Simulation summary

gaseous C6H5Br, name: bromobenzene by ωB97X-D3(BJ) => zero point energy (ZPE) 2.487 eV
gaseous IrCl(NH2)⁻, triplet, anion of: amidochloroiridium by ωB97X-D3(BJ) => zero point energy (ZPE) 0.676 eV, lowest harmonic vibrational wavenumber 110 cm-1, ω_max (harmonic) 3635 cm-1